GaAlTe2 (P-6m2) / rVV10 / atomic volume: 32.0 A^3/atom
Ti4GeSi7 (P4mm, No. 99) / hybrid DFT (HSE06) / atomic volume: 14.2 A^3/atom